{"compound": "Y3Sc2AlN6", "space_group": "P3m1", "system": "C substituting for N (site 2 of 6), 5.56% C", "method": "DFT-PBE", "remark": "doubtful: the moment doesn't fit the electron count, so bands are partly filled on this k-mesh", "net spin magnetic moment per cell [μB]": 0.803, "largest local spin magnetic moment μ_spin [μB]": 0.216}
{"compound": "rhombohedral AlZn", "space_group": "R-3m", "system": "neutral aluminum vacancy defect, 50-atom host supercell, Zn-rich regime", "method": "PET-OMAD-S (machine-learned potential)", "ΔEf [eV]": 0.54}
{"compound": "tetragonal AlIn2Sb3", "space_group": "I-4m2", "system": "neutral indium vacancy defect, supercell size: 30 atoms, reference: pure elements", "method": "DFT-PBE", "remark": "doubtful: it includes the strain energy of another functional's geometry", "ΔEf [eV]": 1.69}
{"compound": "tetragonal HfO6RuSr2", "space_group": "I4/m", "system": "fluorine substituting for oxygen (6-fold site), 16.7% F-doped", "method": "WC", "net spin magnetic moment per cell [μB]": 1, "largest local spin magnetic moment μ_spin [μB]": 0.649}
{"compound": "trigonal Cd3Hg3S3SeTe2", "space_group": "P31m", "method": "PBE+D3(BJ)", "theoretical energy gap [eV]": 0.00}
{"compound": "AlGaO3", "system": "slab model of the (0001) surface, film thickness ~9 Å", "method": "DFT-PBE", "E_vac − E_CBM [eV]": 3.08}
{"compound": "tetragonal ZnO (zinc(II) oxide)", "space_group": "P4_2/mnm", "method": "PBE0@PBE", "theoretical widest DOS gap near the Fermi level EF [eV]": 3.242, "theoretical E_LUMO − E_HOMO [eV]": 3.242, "experiment": "ZnO (wurtzite): band gap = 3.44 eV (direct, T up to about 10 K)"}
{"compound": "cubic Ru3Ta", "space_group": "Pm-3m", "system": "neutral ruthenium vacancy defect, 32-atom host supercell, Ta-rich regime", "method": "DFT-PBEsol", "ΔEf [eV]": 2.35}